First-principles data

Task: estimate the r²SCAN result for the (101) facet of Sc₃MgRu₂ (P4/mmm, #123) (terminated by Ru over Sc).
Answer: outer atoms move out from slab middle (Ru) -0.42 Å

Task: estimate the HSE06 result for Si on V's site in YVO4 (I41/amd) (remark: further charges may be stable).
Answer: zero phonon line (electron capture at charge 0) 3.58 eV, relaxation energy (electron capture at charge 0) 1.32 eV, mean phonon energy (electron capture at charge 0) 63 meV, lower bound on the Huang Rhys factor (electron capture at charge 0) 20.9, classical barrier to nonradiative capture (electron capture at charge 0) 0.98 eV and emission peak if radiative (electron capture at charge 0) 2.27 eV

Q: What does r²SCAN give for the (110) facet of Cr₂AlB₂ MAB phase (terminated by Cr over B)?
A: The work function is 4.88 eV.

Q: What does HSE06 give for a substitutionally disordered alloy of CdZnTe (Cd content 62.9%) (F4̄3m, #216)?
A: The theoretical band gap is 1.79 eV.